DFT results

NaEuGeO4 (No. 62)
functional: r2SCAN shifted to the HSE06 gap
refractive index n_a at 589 nm: 1.79
n_b(589 nm): 1.75
refractive index n in the crystallographic c direction at λ = 589 nm: 1.73

C11H5N3O4 (No. 2)
functional: r2SCAN+rVV10 shifted to the HSE06 gap
n (λ = 589 nm, E at 33° to b): 1.56
refractive index at 589 nm in a direction 28° from the a axis: 2.27
index of refraction at 589 nm for light polarized 42° from the c-axis: 2.73

C16H18BrNO4 (P21)
functional: r2SCAN+rVV10 shifted to the HSE06 gap
refractive index at 589 nm in a direction 20° from the a axis: 1.67
n_b(589 nm): 1.67
index of refraction at 589 nm for light polarized 29° from the c-axis: 1.90

nickel molybdenum rhenium sulfide (NiMo2Re2S8) (No. 44)
functional: r2SCAN shifted to the HSE06 gap
refractive index n_a at 589 nm: 3.95
n_b(589 nm): 3.53
refractive index n in the crystallographic c direction at λ = 589 nm: 3.74

BiSbOS2 (No. 129)
functional: r2SCAN+rVV10 shifted to the HSE06 gap
ordinary refractive index at 589 nm: 2.57
refractive index n in the crystallographic c direction at λ = 589 nm: 3.46

alpha-GeSe (Pnma)
functional: r2SCAN+rVV10 shifted to the HSE06 gap
refractive index n_a at 589 nm: 4.71
n_b(589 nm): 4.48
refractive index n in the crystallographic c direction at λ = 589 nm: 4.32
measured: refractive index 4.25 (at 589 nm)

cesium copper chloride (Cs2CuCl3) (No. 15)
functional: r2SCAN+rVV10 shifted to the HSE06 gap
refractive index at 589 nm in a direction 16° from the a axis: 1.68
index of refraction at 589 nm for light polarized 41° from the c-axis: 1.73
n_b(589 nm): 1.73

alpha-BaZr(PO4)2 (No. 12)
functional: r2SCAN shifted to the HSE06 gap
n_b(589 nm): 1.67
refractive index at 589 nm in a direction 36° from the a axis: 1.69
index of refraction at 589 nm for light polarized 40° from the c-axis: 1.72

C3H4N4 (No. 14)
functional: r2SCAN+rVV10 shifted to the HSE06 gap
n_b(589 nm): 1.67
index of refraction at 589 nm approximately perpendicular to the bc-plane: 1.84
index of refraction at 589 nm for light polarized 9° from the c-axis: 2.02

Bi2CrSe4Cl (No. 12)
functional: r2SCAN+rVV10 shifted to the HSE06 gap
refractive index at 589 nm normal to the ab plane: 3.75
refractive index n_a at 589 nm: 4.25
n_b(589 nm): 4.74

magnesium vanadium oxide (Mg2V3O8) (No. 12)
functional: r2SCAN+U shifted to the HSE06 gap
refractive index at 589 nm in a direction 4° from the a axis: 2.08
n_b(589 nm): 2.26
n(589 nm) nearly ⊥ ab: 2.53

Sr3GeO (No. 62)
functional: r2SCAN+rVV10 shifted to the HSE06 gap
refractive index n_a at 589 nm: 3.49
n_b(589 nm): 3.52
refractive index n in the crystallographic c direction at λ = 589 nm: 3.55

beta-bismuth monoiodide
functional: r2SCAN+rVV10 shifted to the HSE06 gap
refractive index at 589 nm normal to the bc plane: 3.64
n_b(589 nm): 3.85
refractive index n in the crystallographic c direction at λ = 589 nm: 3.93

C14H14N4S4 (No. 15)
functional: r2SCAN+rVV10 shifted to the HSE06 gap
index of refraction at 589 nm for light polarized 43° from the c-axis: 1.80
refractive index at 589 nm in a direction 18° from the a axis: 1.90
n_b(589 nm): 2.03

BaHgSe2 (Pmc21)
functional: r2SCAN+rVV10 shifted to the HSE06 gap
refractive index n_a at 589 nm: 2.73
n_b(589 nm): 3.23
refractive index n in the crystallographic c direction at λ = 589 nm: 3.05

cesium yttrium chromium chloride (CsYCrCl6) (No. 5)
functional: r2SCAN+U+rVV10 shifted to the HSE06 gap
index of refraction at 589 nm for light polarized 43° from the c-axis: 1.62
n_b(589 nm): 1.65
refractive index at 589 nm in a direction 46° from the a axis: 1.66

Mg2Sn2As3P (C2)
functional: r2SCAN+rVV10 shifted to the HSE06 gap
n_b(589 nm): 3.59
index of refraction at 589 nm for light polarized 13° from the c-axis: 3.60
refractive index at 589 nm in a direction 14° from the a axis: 3.67

PuSbCl6 (No. 148)
functional: r2SCAN+rVV10 shifted to the HSE06 gap
ordinary refractive index at 589 nm: 2.00
refractive index n in the crystallographic c direction at λ = 589 nm: 2.02

Rb3NaZn2F8 (P-3m1)
functional: r2SCAN shifted to the HSE06 gap
ordinary refractive index at 589 nm: 1.42
refractive index n in the crystallographic c direction at λ = 589 nm: 1.43

sodium calcium rhodium oxide (NaCa3RhO6) (No. 167)
functional: r2SCAN shifted to the HSE06 gap
ordinary refractive index at 589 nm: 2.10
refractive index n in the crystallographic c direction at λ = 589 nm: 1.73

BaCuHgF6 (C2)
functional: r2SCAN shifted to the HSE06 gap
refractive index at 589 nm in a direction 41° from the a axis: 1.52
n_b(589 nm): 1.53
index of refraction at 589 nm for light polarized 49° from the c-axis: 1.58

CsCd(SCN)3 (P21/c)
functional: r2SCAN shifted to the HSE06 gap
n_b(589 nm): 1.77
refractive index at 589 nm normal to the ab plane: 1.88
refractive index n_a at 589 nm: 2.07

TlIn(CO3)2 (No. 15)
functional: r2SCAN shifted to the HSE06 gap
index of refraction at 589 nm for light polarized 22° from the c-axis: 1.74
n_b(589 nm): 1.87
refractive index at 589 nm in a direction 41° from the a axis: 1.91

VBr2 (R-3m)
functional: r2SCAN+U+rVV10 shifted to the HSE06 gap
ordinary refractive index at 589 nm: 2.03
refractive index n in the crystallographic c direction at λ = 589 nm: 1.96